Simulation summary

[r²SCAN+rVV10] W(110) on Ta2O5(100) (B-type pentoxide structure) (remark: this method failed a lab check: a work of adhesion's change between two substrates): interfacial cleavage energy = 1.97 J/m², Wad (capped at 2γ_metal) = 1.97 J/m², θc = 120 deg
[r²SCAN+rVV10] Im-3m Nb(110) on P3121 GeO2(10-10) (remark: this method failed a lab check: work of separation): work of separation (WoS) = 3.64 J/m²
[r²SCAN+rVV10] ZrW2(111) on a RuTe2(111) substrate (remark: this method failed a lab check: work of separation): work of separation (WoS) = 3.77 J/m²
[r²SCAN+rVV10] Te(10-10) on a TmOI(001) substrate: work of separation (WoS) = 0.200 J/m², minimum interfacial distance = 3.81 Å, interfacial dipole = 0.0957 eV
[r²SCAN+rVV10] P63mc InN(11-20) on Pmc21 InGaN2(100) [wurtzite (11-20)]: work of separation (WoS) = 3.76 J/m², minimum interfacial distance = 1.95 Å, interfacial dipole = -0.862 eV
[r²SCAN+rVV10] Fm-3m SrS(100) on P42/mnm MgTa2O6(100): work of separation (WoS) = 0.547 J/m², minimum interfacial distance = 2.43 Å, interfacial dipole = -1.48 eV
[r²SCAN+rVV10] Zr3GeO8(001) on a hexagonal GaN(10-10) substrate: work of separation (WoS) = 1.72 J/m², minimum interfacial distance = 1.93 Å, interfacial dipole = 0.226 eV
[r²SCAN+rVV10] Fe(110) on BaO-ended BaZrO3(001) (cubic perovskite structure) (remark: this method failed a lab check: a work of adhesion's change between two substrates): interfacial cleavage energy = 0.990 J/m², Wad (capped at 2γ_metal) = 0.990 J/m², θc = 131 deg
[r²SCAN+rVV10] Mo(110)/NaF(001) (remark: this method failed a lab check: a work of adhesion's change between two substrates): interfacial cleavage energy = 0.420 J/m², Wad (capped at 2γ_metal) = 0.423 J/m², θc = 151 deg
[r²SCAN+rVV10] Bi2Te2Se(0001) on an InGaZnO4(11-20) substrate: work of separation (WoS) = 0.426 J/m², minimum interfacial distance = 3.02 Å, interfacial dipole = -0.612 eV
[r²SCAN+rVV10] AgCuS(110) on a La3TaO7(100) substrate, lattice match 3: work of separation (WoS) = 1.12 J/m², minimum interfacial distance = 1.98 Å, interfacial dipole = 3.58 eV
[r²SCAN+rVV10] PbBr2(100) on a SrSe(100) substrate: work of separation (WoS) = 0.584 J/m², minimum interfacial distance = 2.85 Å, interfacial dipole = 1.93 eV
[r²SCAN+rVV10] Ni(111)/Pb-terminated PbTiO3(100) (remark: this method failed a lab check: a work of adhesion's change between two substrates): interfacial cleavage energy = 1.14 J/m², Wad (capped at 2γ_metal) = 1.14 J/m², θc = 123 deg
[r²SCAN+rVV10] ZrSiS(001) on an InGaN2(100) [wurtzite (11-20)] substrate (remark: this method failed a lab check: work of separation): work of separation (WoS) = 0.506 J/m²
[r²SCAN+rVV10] Hf(0001)/LiYF4(101) (remark: this method failed a lab check: a work of adhesion's change between two substrates): interfacial cleavage energy = 0.820 J/m², Wad (capped at 2γ_metal) = 0.820 J/m², θc = 128 deg
[r²SCAN+rVV10] LuIr2(111) on a Ta5N6(0001) substrate: work of separation (WoS) = 4.78 J/m², minimum interfacial distance = 2.34 Å, work function of LuIr2 minus that of Ta5N6 = -1.57 eV